Q: What does r2SCAN give for tetragonal Ca2VPt3Si4 (space group P-4m2, tetragonal)?
A: The Fermi-level DOS projected onto Ca 3d orbitals (per eV per Ca atom) is 0.34, the Fermi-level DOS projected onto V 3d orbitals (per eV per V atom) is 1.17, the Fermi-level DOS projected onto Pt 5d orbitals (per eV per Pt atom) is 0.25 and the Fermi-level DOS projected onto Si 3p orbitals (per eV per Si atom) is 0.39.

Task: estimate the r2SCAN result for orthorhombic BaSrSi4 (space group C222_1, orthorhombic).
Answer: Fermi-level DOS projected onto Ba 5d orbitals (per eV per Ba atom) 0.047, Fermi-level DOS projected onto Sr 4d orbitals (per eV per Sr atom) 0.037 and Fermi-level DOS projected onto Si 3p orbitals (per eV per Si atom) 0.025

Q: What does r2SCAN give for LaCu2As2O4Te2 (space group C2/m)?
A: The Fermi-level DOS projected onto La 5d orbitals (per eV per La atom) is 0.006, the Fermi-level DOS projected onto La 4f orbitals (per eV per La atom) is 0.002, the Fermi-level DOS projected onto Cu 3d orbitals (per eV per Cu atom) is 0.28, the Fermi-level DOS projected onto As 4s orbitals (per eV per As atom) is 0.009, the Fermi-level DOS projected onto As 4p orbitals (per eV per As atom) is 0.045 and the Fermi-level DOS projected onto O 2p orbitals (per eV per O atom) is 0.015.

Task: estimate the r2SCAN result for hexagonal Hf6MnTe2 (space group P-62m, hexagonal).
Answer: Fermi-level DOS projected onto Hf 5d orbitals (per eV per Hf atom) 0.58, Fermi-level DOS projected onto Mn 3d orbitals (per eV per Mn atom) 0.52, Fermi-level DOS projected onto Te 5s orbitals (per eV per Te atom) 0.009 and Fermi-level DOS projected onto Te 5p orbitals (per eV per Te atom) 0.039

Q: What does r2SCAN give for orthorhombic Ti5Bi (space group Cmmm, orthorhombic)?
A: The Fermi-level DOS projected onto Ti 3d orbitals (per eV per Ti atom) is 0.91, the Fermi-level DOS projected onto Bi 6s orbitals (per eV per Bi atom) is 0.016 and the Fermi-level DOS projected onto Bi 6p orbitals (per eV per Bi atom) is 0.099.

Task: estimate the r2SCAN result for tetragonal Mg3Ir4Si (space group I4/mmm, tetragonal).
Answer: Fermi-level DOS projected onto Ir 5d orbitals (per eV per Ir atom) 0.30 and Fermi-level DOS projected onto Si 3p orbitals (per eV per Si atom) 0.19

Task: estimate the r2SCAN result for orthorhombic Y3Mg2Ir2PdZn (space group Amm2, orthorhombic).
Answer: Fermi-level DOS projected onto Y 4d orbitals (per eV per Y atom) 0.93, Fermi-level DOS projected onto Ir 5d orbitals (per eV per Ir atom) 0.42, Fermi-level DOS projected onto Pd 4d orbitals (per eV per Pd atom) 0.12 and Fermi-level DOS projected onto Zn 3d orbitals (per eV per Zn atom) 0.010

Q: What does r2SCAN give for FeNi2Au (space group Pmmm)?
A: The Fermi-level DOS projected onto Fe 3d orbitals (per eV per Fe atom) is 0.42, the Fermi-level DOS projected onto Ni 3d orbitals (per eV per Ni atom) is 0.47 and the Fermi-level DOS projected onto Au 5d orbitals (per eV per Au atom) is 0.10.

Q: What does r2SCAN give for CaAg4As2 (space group R-3m)?
A: The Fermi-level DOS projected onto Ca 3d orbitals (per eV per Ca atom) is 0.11, the Fermi-level DOS projected onto Ag 4d orbitals (per eV per Ag atom) is 0.016, the Fermi-level DOS projected onto As 4s orbitals (per eV per As atom) is 0.003 and the Fermi-level DOS projected onto As 4p orbitals (per eV per As atom) is 0.13.

Q: What does r2SCAN give for hexagonal VMnSi (space group P-62m, hexagonal)?
A: The Fermi-level DOS projected onto V 3d orbitals (per eV per V atom) is 1.06, the Fermi-level DOS projected onto Mn 3d orbitals (per eV per Mn atom) is 0.68 and the Fermi-level DOS projected onto Si 3p orbitals (per eV per Si atom) is 0.11.

Task: estimate the r2SCAN result for BaCu4As3 (space group P4/mmm).
Answer: Fermi-level DOS projected onto Ba 5d orbitals (per eV per Ba atom) 0.24, Fermi-level DOS projected onto Cu 3d orbitals (per eV per Cu atom) 0.22, Fermi-level DOS projected onto As 4s orbitals (per eV per As atom) 0.014 and Fermi-level DOS projected onto As 4p orbitals (per eV per As atom) 0.62

Task: estimate the r2SCAN result for La2NiPd4As3 (space group P-4m2).
Answer: Fermi-level DOS projected onto La 5d orbitals (per eV per La atom) 0.47, Fermi-level DOS projected onto La 4f orbitals (per eV per La atom) 0.083, Fermi-level DOS projected onto Ni 3d orbitals (per eV per Ni atom) 1.30, Fermi-level DOS projected onto Pd 4d orbitals (per eV per Pd atom) 0.33, Fermi-level DOS projected onto As 4s orbitals (per eV per As atom) 0.022 and Fermi-level DOS projected onto As 4p orbitals (per eV per As atom) 0.38